Crystal, Space group, Functional, Electronic DOS in a window of about ±0.4 eV centered on the Fermi energy [states/eV per atom]
SrAu10Zn2, P-1, HSE12s, 0.247
Co2MgP2, I4/mmm, HSEsol, 0.354